According to r2SCAN+rVV10, the reaction B-O + HF → B-F + H-O of one molecule with one B-O bond in borosilicate glass with four B to 15 Si (modelled as Si30B8O72) (at one 1.36 Å bond picked as typical, with the attacked B bonded to 3 O, and the leaving O to 1 B and 1 Si at an angle of 143° to the bond) (remark: the glass is a bond-switching model) has a zero-point vibrational energy correction for the pre-reactive complex with respect to the separated molecule and glass of 0.07 eV, a ZPE(TS) − ZPE(free gas) − ZPE(empty glass) of -0.02 eV and a ZPE correction to the reaction energy (from the gas-phase molecule and pristine glass) of 0.08 eV.
According to transition-state theory on HSE06-D3(BJ)//r2SCAN+rVV10, the reaction [C2H3O2]* + Hf(OiPr)4 → OiPr* + [C2H3O2]Hf(OiPr)3 (Hf(OiPr)4 = tetraisopropoxohafnium) at a full inhibitor layer of acetic acid (bound by AcOH + OH* → C2H3O2* + H2O; 3.4 per nm²) on a-SiO₂ (4.1 OH/nm²) (supercell area 1.45 nm², p_gas = 10 Pa) (remark: not checked against measurements; an unconfirmed saddle; one patch of a glass that a learned potential made; the slab has a lower form; with estimated vibrations) has a base-10 logarithm of the unimolecular rate constant from the adsorbed state in s⁻¹ at 250 °C of 4.6.
At the r2SCAN+rVV10 level, the reaction Ca* + WF6(g) → [1 W in Ca's place, with 4 F adsorbed]* + CaF2(g) at a top Ca atom (originally bonded to 5 O) on clean (100) surface of CaO (lateral cell area of 1.37 nm²) (remark: not checked against measurements) shows a reaction energy ΔE of the surface conversion of -3.51 eV.
At the r2SCAN + transition-state theory with r2SCAN vibrations level, the V(Sc) defect in ScAl [Pm3̄m] (remark: this method missed its lab check on diffusion in compounds) shows a lg D of the migrating defect, D in cm² s⁻¹, 300 °C of -14.5.
According to HSE, the B(Ge) defect in α-quartz GeO₂ (charge +1, spin 1, about C1 symmetry, nucleus: Ge with 4 O at 1.72 to 1.83 Å, 4.13 Å from the atom with the most spin) (remark: a lower, rearranged state exists; the isotropic part lacks core polarization) has a ⁷³Ge isotropic HF parameter a of 6.63 MHz and a ⁷³Ge axial hyperfine parameter b (defined by A∥ = a + 2b) of -0.08 MHz.
According to r²SCAN, SnO2 (P42/mnm) with Cl on 1.04% of the O sites (5.7×10²⁰ cm⁻³) (periodic array of neutral dopants, at the undoped r2SCAN lattice, site symmetry mm2) (remark: not checked against measurements; another form is close in energy, and other methods may prefer it) has a mean NN distance dNN of Cl of 2.385 Å, a shortest distance from Cl to an atom in its first coordination shell of 2.346 Å, a longest first-neighbour distance around the chlorine atom of 2.405 Å, a Cl off-centering distance of 0.08 Å, a mean NN distance dNN of the replaced atom (undoped host) of 2.064 Å and an average relative lattice constant change expected on relaxing the supercell of 0.364 %.
At the PBE0-D3(BJ)//ωB97X-D3(BJ) level, the gas-phase dissociative electron attachment e⁻ + GeF(dmamp) → GeF⁻ + dmamp (dmamp: 1-dimethylamino-2-methyl-2-propoxo) (remark: not checked against measurements) shows a 0 K thermochemical limit for the reaction of 3.47 eV.
At the optB88-vdW//r2SCAN+rVV10 level, the reaction O-H* + Hf(NMe2)4 → O-Hf(NMe2)3* + HNMe2 (Hf(NMe2)4 = tetrakis(dimethylamido)hafnium) at a full inhibitor layer of butanal (bound by butanal + H* → C4H9O*; 3.0 per nm²) on hydroxylated monoclinic ZrO₂(1̄11) with 4.5 bridging OH nm⁻² (lateral cell area: 1.33 nm²) (remark: not checked against measurements; an unconfirmed saddle) shows a transition-state energy relative to the separated reactants of 0.13 eV, an activation energy Ea referenced to the adsorbed state of 1.17 eV and a ΔETS = ETS(with inhibitor) − ETS(without inhibitor), best site on each surface of 2.34 eV.